First-principles data

Within PBEsol, a neutral oxygen interstitial (O_i) in tetragonal aluminum orthoarsenate (I-4, #82) (30-atom cell) is found to have a maximum host-atom displacement Δr_max of 0.774 angstrom.